Simulation summary

* Zn2Ni11O13 [Immm]: r²SCAN+U thermal-conductivity-weighted median phonon mean free path Λ50 at room temperature (Boltzmann transport, r2SCAN with Hubbard U) 183.1 nm, relative weight of four-phonon processes in the scattering of heat-conducting phonons at room temperature (r2SCAN+U Boltzmann transport) 6.3 %
* ZnNi3B4O10 [P1]: r²SCAN+U thermal-conductivity-weighted median phonon mean free path Λ50 at room temperature (Boltzmann transport, r2SCAN with Hubbard U) 25.0 nm, relative weight of four-phonon processes in the scattering of heat-conducting phonons at room temperature (r2SCAN+U Boltzmann transport) 15.0 %
* Li4Ni3Mn(PO4)4 [Pm]: r²SCAN+U thermal-conductivity-weighted median phonon mean free path Λ50 at room temperature (Boltzmann transport, r2SCAN with Hubbard U) 15.9 nm, relative weight of four-phonon processes in the scattering of heat-conducting phonons at room temperature (r2SCAN+U Boltzmann transport) 8.4 %
* NiTcSb2O6 [C2/c]: r²SCAN+U thermal-conductivity-weighted median phonon mean free path Λ50 at room temperature (Boltzmann transport, r2SCAN with Hubbard U) 40.1 nm, relative weight of four-phonon processes in the scattering of heat-conducting phonons at room temperature (r2SCAN+U Boltzmann transport) 5.2 %